With LDA, we obtain for a neutral Pd antisite on the Pt site in L11 PtPd (32-atom host supercell) (remark: doubtful) a density of states within about 0.4 eV of the Fermi energy of 1.554 states/eV per atom.
With PBEsol, we obtain for a Cd dopant on an Al site (next to 3 Ag, 6 Al, 4 Co and 1 Ru) in Ru2Co3AgAl6 (P-3m1) (doped with 16.7% cadmium) a density of states within about 0.4 eV of the Fermi energy of 0.617 states/eV per atom, a spin polarization P close to the Fermi level of -13.82 %, a cell spin magnetic moment of 0.752 Bohr magnetons and a highest spin magnetic moment among all atomic sites of 0.631 Bohr magnetons.
Calculations on P substituting for Se in 1T-PtSe2 (P-3m1) (8.33% P) with r2SCAN (remark: doubtful: the average over energy may be far from the value at the Fermi level itself, and can even change the other way) yield a density of states within about 0.4 eV of the Fermi energy of 0.184 states/eV per atom.
With PBEsol, we obtain for a neutral Al vacancy in Ti3AlC (Pm-3m) (35-atom cell) a density of states within about 0.4 eV of the Fermi energy of 0.722 states/eV per atom.